Calculated properties

Task: estimate the r2SCAN-L result for Zn3CrSe4 (No. 215) (spin polarization neglected).
Answer: electronic density of states near the Fermi level (within about 0.4 eV) 0.926 states/eV per atom

Task: estimate the SCAN+rVV10 result for MoZnN2 (No. 187).
Answer: electronic density of states near the Fermi level (within about 0.4 eV) 0.357 states/eV per atom

Q: What does DFT-r2SCAN give for Al4Pt3CoNb4 (No. 6) (-2.4% [010] uniaxial strain, lateral dimensions fixed)?
A: The electronic density of states near the Fermi level (within about 0.4 eV) is 0.526 states/eV per atom, the E(ε) − E(0) is 7.185 meV atom⁻¹ and the axial stress under uniaxial loading (tensile positive) is -6.125 GPa.

Q: What does DFT-PBEsol give for RuPuB4 (No. 65) (remark: not the ground state)?
A: The electronic density of states near the Fermi level (within about 0.4 eV) is 0.875 states/eV per atom, the DOS spin polarization near EF is 69.31 % and the maximum site-projected spin moment is 4.116 μB.

Q: What does optB88-vdW give for Sn6Ge7Pb3 (No. 6)?
A: The electronic density of states near the Fermi level (within about 0.4 eV) is 0.229 states/eV per atom.

Q: What does r2SCAN+D3(BJ) give for VSe5 (No. 63) (spin polarization neglected) (remark: doubtful)?
A: The electronic density of states near the Fermi level (within about 0.4 eV) is 0.439 states/eV per atom.

Q: What does DFT-PBEsol give for In3Cu2Ag4Au3 (No. 156)?
A: The electronic density of states near the Fermi level (within about 0.4 eV) is 0.251 states/eV per atom.

Task: estimate the DFT (LDA) result for In2AuAg3MgCa (No. 166).
Answer: electronic density of states near the Fermi level (within about 0.4 eV) 0.315 states/eV per atom

Q: What does DFT (LDA) give for Al5Fe (No. 189) (spin polarization neglected)?
A: The electronic density of states near the Fermi level (within about 0.4 eV) is 0.495 states/eV per atom and the relative energy vs. the run started from ferromagnetic order is 0.00 meV per Fe atom.

Task: estimate the DFT-PBEsol result for Bi3Au12Sb (No. 42) (in the Au12Sn3Sb lattice) (remark: doubtful: it relaxed to a cell whose proportions differ from the given one's by over 8%).
Answer: electronic density of states near the Fermi level (within about 0.4 eV) 0.313 states/eV per atom

Task: estimate the DFT (LDA) result for ScAu4As2 (P42/mnm) (on the lattice of ScCu4As2).
Answer: electronic density of states near the Fermi level (within about 0.4 eV) 0.290 states/eV per atom

Task: estimate the DFT-PBEsol result for NiNbGe (No. 62) (-1% (001) biaxial strain).
Answer: electronic density of states near the Fermi level (within about 0.4 eV) 0.618 states/eV per atom, E(ε) − E(0) 3.151 meV atom⁻¹ and average in-plane stress (tensile positive) -3.493 GPa

Task: estimate the DFT (LDA) result for VMgF6 (No. 139).
Answer: electronic density of states near the Fermi level (within about 0.4 eV) 0.505 states/eV per atom, DOS spin polarization near EF 99.26 % and maximum site-projected spin moment 0.910 μB

Task: estimate the OFR2 result for W3TaS7Te (No. 156) (ε_[11-20] = +3%, uniaxial).
Answer: electronic density of states near the Fermi level (within about 0.4 eV) 0.205 states/eV per atom

Task: estimate the r2SCAN+rVV10 result for Sn2Ta2S7Se (No. 156) (shear strain of +1.5% between the [11-20] and [1-100] directions).
Answer: electronic density of states near the Fermi level (within about 0.4 eV) 0.302 states/eV per atom, E(ε) − E(0) 0.823 meV atom⁻¹ and shear stress 0.827 GPa

Task: estimate the DFT-PBEsol result for Pd5Ni5Ta2 (No. 47) (-3% [010] uniaxial strain, lateral dimensions fixed).
Answer: electronic density of states near the Fermi level (within about 0.4 eV) 0.750 states/eV per atom, E(ε) − E(0) 12.53 meV atom⁻¹ and axial stress under uniaxial loading (tensile positive) -10.22 GPa